First-principles data

According to r2SCAN+U, the (001) face of monoclinic iron orthoniobate [P2/c] (terminated by 2 O, with FeNb beneath) has a surface energy of 1.39 J/m².
According to r²SCAN, the (102) face of Gd3NbO7 [P-1] (O-terminated, with O and O beneath) has a surface energy of 0.87 J/m².
At the r²SCAN level, the (310) surface of HfZr4N5 [I4/m] (ending in HfZr4N5 over HfZr4N5) shows a surface energy of 1.58 J/m².
At the r2SCAN+rVV10 level, the (331) face of vacancy-ordered double perovskite rubidium hexachloropalladate (terminated by 2 Cl, with RbCl beneath) shows a surface energy of 0.23 J/m².
According to r²SCAN, the (10-10) face of Zr5Ga3 [P63/mcm] (Ga-terminated, with Zr beneath) has a surface energy of 1.88 J/m².
According to r²SCAN, the (110) face of Cu6Fe2SnS8 [P-4m2] (terminated by half a plane of Cu, with 2 S beneath) has a surface energy of 0.43 J/m².
At the r²SCAN level, the (112) face of UFeGa5 [P4/mmm] (terminated by 2 Ga, with UFeGa beneath) shows a surface energy of 1.54 J/m².
According to r²SCAN, the (101) face of V2Ru [I4/mmm] (V-terminated, with Ru beneath) has a surface energy of 3.18 J/m².
According to r²SCAN, the (120) face of KGeON [Pca21] (terminated by K (out of KGe), with O, N, Ge (out of KGe) and K beneath) has a surface energy of 0.73 J/m².
At the r²SCAN level, the (210) face of ordered inverse spinel magnesium indium oxide [P4122] (terminated by half a plane of Mg2O4, with MgIn3O4 beneath) shows a surface energy of 1.51 J/m².
According to r2SCAN+rVV10, the (100) surface of SiS2 [P21/c] (ending in S over S and Si) has a surface energy of 0.12 J/m².
According to r²SCAN, the (010) face of Bi2O(SO4)2 [P-1] (O-terminated, with half a plane of O, half a plane of O and Bi beneath) has a surface energy of 0.54 J/m².
At the r²SCAN level, the (100) face of ZrRh [Pnma] (Rh-terminated, with Zr beneath) shows a surface energy of 1.97 J/m².
According to r²SCAN, the (001) surface of BaRh2Si2 [P21/c] (ending in Si over Rh and Si) has a surface energy of 1.37 J/m².
According to r²SCAN, the (001) face of BiCu3S4 [I-42m] (terminated by half a plane of Cu, with 2 S beneath) has a surface energy of 0.50 J/m².
At the r²SCAN level, the (010) face of Ti4ZnN2 [Cmcm] (terminated by half a plane of Ti, with Ti beneath) shows a surface energy of 2.45 J/m².
According to r²SCAN, the (100) face of C15 ZrZn2 [Fd-3m] (terminated by half a plane of Zr, with 2 Zn beneath) has a surface energy of 1.80 J/m².
At the r2SCAN+rVV10 level, the (010) face of Ni(O2)2F2 [Pca21] (terminated by half a plane of O, with O, F, Ni, O, OF, OF, O, Ni, F, O, 2 O and O beneath) shows a surface energy of 0.09 J/m².
According to r²SCAN, the (10-11) face of Ni2Pt7 [P-31m] (NiPt2-terminated, with 3 Pt beneath) has a surface energy of 2.07 J/m².
According to r²SCAN, the (20-1) face of Sr2Mg(BO3)2 [C2/m] (BO-terminated, with Sr beneath) has a surface energy of 1.05 J/m².
At the r²SCAN level, the (001) face of BVO [Pbcn] (O-terminated, with O and BiV beneath) shows a surface energy of 0.50 J/m².
According to r²SCAN, the (001) surface of Mg2Si2AsP3 [C2] (ending in half a plane of As over Mg) has a surface energy of 1.01 J/m².
At the r²SCAN level, the (10-10) surface of Zr3O [R-3c] (ending in Zr3O over Zr3O) shows a surface energy of 1.94 J/m².
At the r2SCAN+U level, the (001) face of bismuth chromite [Pnma] (terminated by 2 O, with O beneath) shows a surface energy of 1.18 J/m².